Simulation summary

Task: estimate the r2SCAN result for the (001) surface of Zr8Co2N (space group C2/m) (ending in Zr over Zr and Co).
Answer: direction-averaged surface stress (tensile positive) 2.0 N/m

Task: estimate the r2SCAN result for the ZrIr (111) surface (space group #221) (terminated by a half-occupied layer of Ir, with Zr beneath).
Answer: direction-averaged surface stress (tensile positive) 2.5 N/m

Task: estimate the r2SCAN result for the CePdTl (10-10) surface (space group #189) (terminated by a half-occupied layer of CePdTl, with Tl beneath).
Answer: direction-averaged surface stress (tensile positive) 0.8 N/m

Task: estimate the r2SCAN+rVV10 result for the C8H10Cl2MnN4O2 (100) surface (space group #15) (H-terminated, with C beneath).
Answer: direction-averaged surface stress (tensile positive) 0.0 N/m

Task: estimate the r2SCAN result for the (103) surface of CaPd2As2 (space group I4/mmm) (ending in Pd over As).
Answer: direction-averaged surface stress (tensile positive) 1.0 N/m

Task: estimate the r2SCAN result for the (110) surface of CoPt7 (space group Fm-3m) (ending in half a plane of Pt over CoPt3).
Answer: direction-averaged surface stress (tensile positive) 3.0 N/m

Q: What does r2SCAN give for the hexagonal plutonium trihydride (0001) surface (space group #194) (H-terminated, with PuH beneath)?
A: The direction-averaged surface stress (tensile positive) is 0.9 N/m.

Q: What does r2SCAN give for the CaTiTeO6 (0001) surface (space group #149) (terminated by a half-occupied layer of Ca, with 3 O beneath)?
A: The direction-averaged surface stress (tensile positive) is -1.6 N/m.